compound & functional & depth of the polar well [meV per atom] & barrier to reversing the polarisation [meV per atom] \\
\hline
orthorhombic MoO3 & r²SCAN+U, an upper bound & 0.0 & 0.0 \\